First-principles data

Calculations on Zr6MoAu (I4/mmm, tetragonal) with r2SCAN yield a Fermi-level density of states g(EF) in the presence of SOC of 0.95 per eV per atom.
Calculations on Mn4CoPt15 (P4/mmm) with r2SCAN yield a Fermi-level density of states g(EF) in the presence of SOC of 0.79 per eV per atom and a cohesive energy including spin-orbit coupling of 5.15 eV/atom.
Calculations on SrMgAu2Al2 (P-3m1, trigonal) with r2SCAN yield a Fermi-level density of states g(EF) in the presence of SOC of 0.31 per eV per atom.
Calculations on La4PNTe2 (P2/m) with r2SCAN+rVV10 yield a Fermi-level density of states g(EF) in the presence of SOC of 0.42 per eV per atom.